Formula, Symmetry, Case, Method, Volume [Å³ per atom]
PdPtLa₂P₂, P-6m2, +2% (0001) biaxial strain, DFT (r2SCAN), 21.6
Ba2ZnPb, Fm-3m, -, SevenNet-0 (machine-learned potential), 38.3